DFT results

IrF6 adsorbed on Ir(111) precovered with 9.7 F per nm², 1.03 nm² cell / rev-vdW-DF2 / nearest-neighbour F_ads–Ir_surf distance: 2.09 Å / r_max(Ir–F), adsorbate-internal bonds: 2.00 Å